Task: estimate the HISS result for VPd7 [Fm-3m, no. 225].
Answer: net magnetization 0.2 μB per atom

Task: estimate the BEEF-vdW result for Y2Sc2O [P4/mmm, no. 123].
Answer: elastic stiffness c33 142.9 GPa, elastic stiffness c44 57.17 GPa, Voigt-Reuss-Hill Poisson ratio ν_VRH 0.241, polycrystalline longitudinal elastic wave velocity v_l 5.403 km s⁻¹, transverse wave speed c_T in a polycrystalline solid 3.157 km s⁻¹ and Debye temperature from elastic constants 372.6 K